DFT results

Task: estimate the HSE result for monoclinic Cs2KRbTe6 (cesium potassium rubidium telluride) (Cm).
Answer: volume 44.1 Å³ per atom